Relaxed structures from a DFT study of Ru on Si's site at the Lomer edge dislocation in Si (Fd-3m)

They can include metastable forms and reference structures, such as a clean host or a free molecule. Learned potentials proposed many of the starting structures, and made any amorphous part.

The defect in the dipole's cell (RuSi559, charge -2), relaxed in r2SCAN:
560
Lattice="19.118 -19.3038 -1.9265 19.1181 19.3038 1.9234 0 0 15.3992" pbc="T T T"
Si 29.311 -4.409 -0.234
Si 26.627 -0.597 -0.054
Si 31.996 -0.596 -0.054
Si 19.206 -17.247 0
Si 21.22 -15.863 -0.001
Si 17.391 -15.846 -0.001
Si 15.89 -11.69 -0.002
Si 19.628 -11.74 -0.002
Si 23.473 -11.724 -0.002
Si 12.124 -11.57 -0.003
Si 25.448 -10.352 -0.004
Si 14.045 -10.303 -0.001
Si 17.778 -10.326 -0.002
Si 21.549 -10.343 -0.003
Si 8.274 -6.48 0.001
Si 12.111 -6.479 0
Si 15.818 -6.316 0
Si 19.521 -6.196 0
Si 23.39 -6.159 0
Si 27.382 -5.967 -0.028
Si 31.241 -5.967 -0.027
Si 10.192 -5.243 0
Si 6.493 -5.028 0
Si 13.892 -5.028 0
Si 17.567 -4.818 -0.002
Si 21.381 -4.806 -0.003
Si 25.275 -4.729 -0.021
Si 33.349 -4.729 -0.021
Si 9.002 -1.245 0
Si 11.383 -1.245 0
Si 5.418 -0.763 0.001
Si 14.966 -0.762 0
Si 1.552 -0.706 0.001
Si 18.833 -0.707 0
Si 22.699 -0.662 -0.002
Si 35.923 -0.662 -0.004
Si 29.311 -3.097 1.846
Si 18.851 -18.593 1.923
Si 17.581 -14.489 1.923
Si 21.399 -14.492 1.924
Si 19.53 -13.108 1.923
Si 23.397 -13.127 1.923
Si 15.82 -13.004 1.922
Si 10.192 -9.024 1.925
Si 14.045 -9.02 1.925
Si 17.778 -8.99 1.924
Si 21.55 -8.954 1.924
Si 25.457 -8.912 1.918
Si 29.311 -8.895 1.914
Si 8.262 -7.756 1.925
Si 12.122 -7.755 1.925
Si 15.887 -7.63 1.925
Si 19.62 -7.565 1.923
Si 23.464 -7.564 1.92
Si 27.377 -7.444 1.892
Si 10.192 -3.995 1.925
Si 6.584 -3.725 1.925
Si 13.801 -3.724 1.924
Si 17.382 -3.46 1.923
Si 21.209 -3.433 1.922
Si 25.161 -3.339 1.911
Si 33.462 -3.339 1.912
Si 8.504 -2.479 1.924
Si 11.88 -2.48 1.925
Si 4.989 -2.099 1.925
Si 15.395 -2.098 1.924
Si 19.19 -2.052 1.923
Si 23.051 -2.019 1.919
Si 35.571 -2.019 1.918
Si 27.055 -1.887 1.904
Si 31.568 -1.888 1.904
Si 7.941 1.901 1.925
Si 12.443 1.901 1.925
Si 3.944 2.026 1.925
Si 16.441 2.026 1.924
Si 20.297 2.057 1.925
Si 24.095 2.089 1.918
Si 34.528 2.09 1.917
Si 27.624 2.444 1.903
Si 30.999 2.444 1.904
Si 10.192 3.122 1.925
Si 14.337 3.35 1.925
Si 6.047 3.351 1.925
Si 18.283 3.441 1.925
Si 22.113 3.456 1.924
Si 25.705 3.7 1.919
Si 32.917 3.701 1.918
Si 29.311 3.963 1.913
Si 8.259 7.503 1.923
Si 12.126 7.503 1.923
Si 16.03 7.579 1.925
Si 19.875 7.562 1.924
Si 23.613 7.613 1.922
Si 27.38 7.733 1.921
Si 10.193 8.954 1.919
Si 14.056 8.951 1.922
Si 17.954 8.959 1.924
Si 21.725 8.978 1.923
Si 25.458 8.999 1.923
Si 29.311 9 1.922
Si 23.685 12.987 1.924
Si 16.114 13.144 1.926
Si 19.982 13.106 1.926
Si 18.123 14.498 1.923
Si 21.936 14.484 1.924
Si 19.201 -17.249 3.848
Si 21.217 -15.864 3.848
Si 17.389 -15.845 3.848
Si 15.888 -11.692 3.849
Si 19.628 -11.741 3.849
Si 23.474 -11.723 3.847
Si 12.121 -11.575 3.849
Si 14.043 -10.307 3.849
Si 17.777 -10.327 3.849
Si 21.549 -10.344 3.848
Si 25.45 -10.349 3.843
Si 8.273 -6.479 3.85
Si 12.112 -6.478 3.849
Si 15.822 -6.315 3.849
Si 19.527 -6.196 3.848
Si 23.396 -6.161 3.846
Si 27.354 -6.02 3.835
Si 31.268 -6.021 3.835
Si 10.192 -5.242 3.849
Si 6.49 -5.028 3.85
Si 13.894 -5.028 3.849
Si 17.573 -4.818 3.848
Si 21.39 -4.805 3.847
Si 25.286 -4.73 3.84
Si 33.336 -4.731 3.84
Si 29.311 -4.548 3.81
Si 9.001 -1.244 3.849
Si 11.383 -1.245 3.85
Si 14.971 -0.763 3.849
Si 1.544 -0.708 3.85
Si 18.842 -0.709 3.849
Si 22.716 -0.669 3.846
Si 35.906 -0.668 3.845
Si 26.658 -0.555 3.837
Si 31.965 -0.554 3.837
Si 7.547 0.549 3.849
Si 12.836 0.549 3.849
Si 3.607 0.671 3.85
Si 16.778 0.671 3.849
Si 20.652 0.71 3.848
Si 24.527 0.762 3.847
Si 34.096 0.763 3.845
Si 28.119 1.233 3.844
Si 30.503 1.232 3.845
Si 10.192 4.586 3.849
Si 14.211 4.75 3.849
Si 6.173 4.751 3.849
Si 18.104 4.812 3.85
Si 21.923 4.813 3.848
Si 25.61 5.006 3.843
Si 33.012 5.007 3.843
Si 29.311 5.214 3.838
Si 8.232 6.053 3.848
Si 12.153 6.052 3.848
Si 16.105 6.176 3.85
Si 19.973 6.195 3.849
Si 23.683 6.299 3.847
Si 27.393 6.455 3.845
Si 31.228 6.456 3.844
Si 21.725 10.313 3.849
Si 25.458 10.283 3.849
Si 14.047 10.391 3.845
Si 16.04 11.739 3.847
Si 19.882 11.737 3.849
Si 23.616 11.673 3.849
Si 12.128 11.859 3.819
Si 22.121 15.843 3.849
Si 18.295 15.87 3.847
Si 20.313 17.251 3.848
Si 5.413 -0.764 3.85
Si 17.954 10.349 3.85
Si 18.851 -18.593 5.773
Si 17.58 -14.491 5.774
Si 21.399 -14.492 5.772
Si 19.53 -13.109 5.773
Si 23.398 -13.126 5.772
Si 15.82 -13.005 5.775
Si 10.192 -9.023 5.774
Si 14.046 -9.019 5.773
Si 17.779 -8.989 5.773
Si 21.551 -8.952 5.773
Si 25.454 -8.918 5.772
Si 29.311 -8.906 5.772
Si 8.262 -7.755 5.774
Si 12.122 -7.755 5.774
Si 15.888 -7.63 5.773
Si 19.622 -7.564 5.773
Si 23.467 -7.561 5.772
Si 27.377 -7.458 5.772
Si 10.192 -3.995 5.774
Si 6.583 -3.725 5.774
Si 13.802 -3.724 5.774
Si 17.384 -3.461 5.773
Si 21.211 -3.435 5.773
Si 25.161 -3.342 5.772
Si 33.462 -3.343 5.772
Si 29.312 -3.112 5.772
Si 8.504 -2.479 5.774
Si 11.88 -2.48 5.774
Si 4.987 -2.099 5.775
Si 15.397 -2.099 5.773
Si 19.193 -2.053 5.773
Si 23.052 -2.02 5.773
Si 35.569 -2.02 5.772
Si 27.054 -1.891 5.772
Si 31.568 -1.891 5.772
Si 7.94 1.901 5.774
Si 12.444 1.901 5.774
Si 3.942 2.026 5.774
Si 16.443 2.025 5.774
Si 20.302 2.054 5.773
Si 24.099 2.092 5.773
Si 34.523 2.093 5.771
Si 27.624 2.465 5.772
Si 30.998 2.464 5.772
Si 10.192 3.123 5.774
Si 6.046 3.351 5.774
Si 14.338 3.35 5.774
Si 18.286 3.439 5.774
Si 22.115 3.457 5.773
Si 25.702 3.71 5.772
Si 32.92 3.711 5.772
Si 29.311 3.981 5.772
Si 8.259 7.503 5.772
Si 12.126 7.503 5.772
Si 16.029 7.58 5.774
Si 19.876 7.562 5.774
Si 23.615 7.611 5.773
Si 27.382 7.728 5.773
Si 10.193 8.955 5.767
Si 14.054 8.953 5.77
Si 17.954 8.958 5.774
Si 21.726 8.976 5.774
Si 25.46 8.996 5.773
Si 29.311 8.998 5.773
Si 23.681 12.988 5.773
Si 16.108 13.142 5.772
Si 19.976 13.107 5.773
Si 18.113 14.498 5.772
Si 21.93 14.484 5.773
Si 19.206 -17.247 7.696
Si 21.22 -15.863 7.696
Si 17.391 -15.847 7.698
Si 15.89 -11.691 7.699
Si 19.628 -11.741 7.697
Si 23.473 -11.723 7.697
Si 12.123 -11.571 7.7
Si 14.045 -10.304 7.698
Si 17.778 -10.326 7.698
Si 21.549 -10.344 7.697
Si 25.449 -10.35 7.701
Si 8.273 -6.479 7.699
Si 12.112 -6.478 7.698
Si 15.822 -6.315 7.698
Si 19.527 -6.196 7.698
Si 23.396 -6.161 7.699
Si 27.354 -6.021 7.709
Si 31.268 -6.021 7.709
Si 10.192 -5.242 7.699
Si 6.49 -5.028 7.699
Si 13.894 -5.028 7.698
Si 17.572 -4.818 7.698
Si 21.39 -4.805 7.699
Si 25.286 -4.731 7.704
Si 33.336 -4.731 7.704
Si 29.311 -4.549 7.734
Si 9.001 -1.244 7.699
Si 11.383 -1.245 7.699
Si 5.413 -0.764 7.699
Si 14.971 -0.763 7.698
Si 1.543 -0.709 7.699
Si 18.842 -0.709 7.698
Si 22.716 -0.669 7.7
Si 35.906 -0.669 7.698
Si 26.658 -0.554 7.707
Si 31.965 -0.554 7.707
Si 7.547 0.549 7.699
Si 12.836 0.548 7.699
Si 3.607 0.671 7.699
Si 16.778 0.671 7.698
Si 20.652 0.711 7.698
Si 24.527 0.762 7.699
Si 34.096 0.763 7.698
Si 28.119 1.233 7.7
Si 30.503 1.233 7.7
Si 10.192 4.587 7.699
Si 6.174 4.752 7.698
Si 14.211 4.751 7.699
Si 18.104 4.811 7.698
Si 21.923 4.812 7.699
Si 25.61 5.006 7.702
Si 33.012 5.006 7.702
Si 29.311 5.213 7.706
Si 8.232 6.055 7.698
Si 12.152 6.054 7.699
Si 16.105 6.175 7.699
Si 19.974 6.194 7.698
Si 23.683 6.298 7.699
Si 27.393 6.454 7.701
Si 31.228 6.455 7.7
Si 17.952 10.35 7.699
Si 21.723 10.314 7.698
Si 25.457 10.283 7.697
Si 14.05 10.385 7.699
Si 16.037 11.742 7.699
Si 19.88 11.739 7.698
Si 23.615 11.674 7.697
Si 12.126 11.846 7.699
Si 22.118 15.842 7.698
Si 18.292 15.868 7.699
Si 20.31 17.251 7.698
Si 18.861 -18.59 9.62
Si 17.582 -14.49 9.623
Si 21.399 -14.492 9.622
Si 19.531 -13.108 9.622
Si 23.397 -13.128 9.622
Si 15.82 -13.006 9.624
Si 10.192 -9.022 9.624
Si 14.046 -9.018 9.623
Si 17.778 -8.989 9.623
Si 21.55 -8.954 9.621
Si 25.457 -8.912 9.627
Si 29.311 -8.895 9.63
Si 8.262 -7.755 9.624
Si 12.122 -7.754 9.623
Si 15.888 -7.629 9.623
Si 19.621 -7.565 9.622
Si 23.464 -7.564 9.624
Si 10.192 -3.995 9.624
Si 6.583 -3.725 9.624
Si 13.801 -3.724 9.623
Si 17.382 -3.46 9.623
Si 21.209 -3.433 9.624
Si 25.161 -3.339 9.633
Si 33.462 -3.34 9.633
Si 8.504 -2.479 9.623
Si 11.88 -2.48 9.624
Si 4.989 -2.099 9.624
Si 15.395 -2.098 9.623
Si 19.19 -2.052 9.623
Si 23.051 -2.019 9.626
Si 35.571 -2.019 9.625
Si 27.055 -1.887 9.64
Si 31.568 -1.888 9.641
Si 7.941 1.902 9.623
Si 12.443 1.901 9.623
Si 3.944 2.026 9.623
Si 16.441 2.026 9.623
Si 20.297 2.056 9.622
Si 24.094 2.089 9.628
Si 34.528 2.089 9.627
Si 27.623 2.444 9.641
Si 30.998 2.444 9.641
Si 10.192 3.123 9.623
Si 6.048 3.352 9.623
Si 14.336 3.351 9.623
Si 18.283 3.441 9.622
Si 22.113 3.456 9.622
Si 25.704 3.7 9.627
Si 32.917 3.7 9.626
Si 29.311 3.963 9.632
Si 8.259 7.503 9.625
Si 12.126 7.503 9.625
Si 16.03 7.579 9.624
Si 19.875 7.561 9.623
Si 23.613 7.612 9.624
Si 27.38 7.732 9.624
Si 10.192 8.955 9.63
Si 14.054 8.953 9.627
Si 17.954 8.958 9.623
Si 21.725 8.977 9.623
Si 25.458 8.999 9.623
Si 29.311 9 9.623
Si 23.681 12.988 9.622
Si 16.109 13.142 9.626
Si 19.976 13.107 9.624
Si 18.113 14.498 9.625
Si 21.93 14.484 9.623
Si 27.376 -7.445 9.652
Si 29.312 -3.097 9.698
Si 19.206 -17.247 11.548
Si 21.22 -15.863 11.547
Si 17.392 -15.846 11.548
Si 15.89 -11.69 11.548
Si 19.628 -11.741 11.548
Si 23.473 -11.724 11.547
Si 12.124 -11.57 11.548
Si 25.447 -10.353 11.549
Si 14.045 -10.304 11.548
Si 17.778 -10.326 11.548
Si 21.549 -10.343 11.548
Si 8.273 -6.479 11.549
Si 12.111 -6.478 11.548
Si 15.819 -6.315 11.547
Si 19.521 -6.196 11.546
Si 23.39 -6.159 11.545
Si 10.192 -5.242 11.548
Si 6.493 -5.028 11.549
Si 13.892 -5.027 11.548
Si 17.567 -4.818 11.548
Si 21.381 -4.806 11.549
Si 9.002 -1.245 11.548
Si 11.383 -1.245 11.549
Si 5.418 -0.763 11.548
Si 14.966 -0.762 11.547
Si 1.552 -0.707 11.548
Si 18.833 -0.707 11.547
Si 22.699 -0.662 11.549
Si 35.923 -0.662 11.547
Si 7.55 0.549 11.548
Si 12.834 0.549 11.548
Si 3.612 0.672 11.548
Si 16.773 0.672 11.548
Si 20.643 0.713 11.545
Si 34.099 0.756 11.55
Si 10.192 4.585 11.549
Si 14.211 4.75 11.549
Si 6.173 4.751 11.549
Si 18.104 4.811 11.548
Si 21.922 4.812 11.548
Si 33.013 5.005 11.55
Si 8.232 6.052 11.55
Si 12.152 6.052 11.55
Si 16.105 6.175 11.549
Si 19.973 6.194 11.548
Si 23.683 6.298 11.548
Si 27.392 6.456 11.548
Si 31.23 6.456 11.548
Si 17.954 10.348 11.548
Si 21.725 10.314 11.547
Si 25.457 10.284 11.547
Si 19.882 11.737 11.548
Si 23.615 11.674 11.547
Si 22.121 15.842 11.548
Si 18.295 15.87 11.55
Si 20.313 17.251 11.548
Si 27.381 -5.967 11.572
Si 31.241 -5.967 11.572
Si 25.274 -4.729 11.565
Si 33.348 -4.73 11.565
Si 26.626 -0.596 11.598
Si 31.996 -0.597 11.599
Si 24.523 0.756 11.551
Si 28.111 1.187 11.558
Si 30.51 1.186 11.559
Si 25.609 5.005 11.55
Si 29.311 5.218 11.55
Si 14.047 10.39 11.553
Si 16.04 11.739 11.551
Si 12.128 11.859 11.579
Si 29.31 -4.409 11.778
Si 18.86 -18.59 13.475
Si 17.582 -14.49 13.473
Si 21.399 -14.492 13.472
Si 19.53 -13.108 13.473
Si 23.397 -13.127 13.472
Si 15.82 -13.005 13.473
Si 10.192 -9.022 13.473
Si 14.046 -9.018 13.473
Si 17.779 -8.988 13.473
Si 21.551 -8.95 13.472
Si 25.455 -8.915 13.472
Si 29.311 -8.889 13.472
Si 8.262 -7.755 13.474
Si 12.122 -7.754 13.473
Si 15.888 -7.628 13.473
Si 19.621 -7.563 13.472
Si 23.465 -7.56 13.472
Si 27.366 -7.446 13.472
Si 10.192 -3.996 13.474
Si 6.591 -3.726 13.474
Si 13.794 -3.726 13.474
Si 17.361 -3.462 13.473
Si 21.16 -3.435 13.472
Si 25.053 -3.315 13.472
Si 33.571 -3.317 13.472
Ru 29.312 -2.858 13.472
Si 8.507 -2.479 13.474
Si 11.876 -2.48 13.474
Si 5.002 -2.098 13.474
Si 15.382 -2.097 13.473
Si 19.161 -2.055 13.473
Si 22.98 -2.019 13.473
Si 27.013 -2.043 13.471
Si 31.611 -2.043 13.472
Si 35.641 -2.021 13.472
Si 7.942 1.901 13.474
Si 12.443 1.901 13.474
Si 3.945 2.026 13.474
Si 16.44 2.026 13.473
Si 20.297 2.056 13.473
Si 24.091 2.089 13.473
Si 34.531 2.09 13.471
Si 27.627 2.447 13.472
Si 30.995 2.446 13.472
Si 10.192 3.122 13.474
Si 6.048 3.351 13.474
Si 14.336 3.35 13.474
Si 18.283 3.44 13.473
Si 22.112 3.457 13.473
Si 25.705 3.698 13.472
Si 32.917 3.698 13.472
Si 29.311 3.967 13.472
Si 8.259 7.502 13.475
Si 12.126 7.502 13.475
Si 16.03 7.579 13.473
Si 19.875 7.562 13.473
Si 23.613 7.613 13.473
Si 27.38 7.733 13.472
Si 10.193 8.954 13.479
Si 14.055 8.951 13.476
Si 17.954 8.959 13.474
Si 21.725 8.978 13.473
Si 25.458 8.999 13.473
Si 29.311 9 13.472
Si 23.684 12.988 13.472
Si 16.114 13.144 13.472
Si 19.982 13.107 13.472
Si 18.123 14.498 13.475
Si 21.935 14.485 13.473
Si 7.55 0.549 15.399
Si 12.834 0.549 15.399
Si 3.612 0.672 15.4
Si 16.773 0.672 15.398
Si 20.643 0.714 15.401
Si 24.524 0.755 15.394
Si 34.1 0.757 15.393
Si 28.112 1.187 15.385
Si 30.51 1.186 15.386
Si 10.192 4.585 15.399
Si 14.211 4.75 15.399
Si 6.174 4.75 15.399
Si 18.104 4.811 15.398
Si 21.922 4.812 15.398
Si 25.609 5.005 15.395
Si 33.013 5.005 15.394
Si 29.311 5.218 15.394
Si 8.232 6.052 15.399
Si 12.153 6.051 15.399
Si 16.105 6.175 15.399
Si 19.973 6.194 15.399
Si 23.683 6.298 15.397
Si 27.392 6.456 15.396
Si 31.23 6.456 15.396
Si 21.724 10.315 15.398
Si 25.457 10.285 15.397
Si 14.049 10.389 15.399
Si 17.953 10.351 15.399
Si 16.039 11.742 15.399
Si 19.882 11.739 15.398
Si 23.615 11.675 15.398
Si 12.138 11.857 15.399
Si 22.142 15.841 15.398
Si 18.344 15.868 15.398
Si 20.343 17.25 15.398
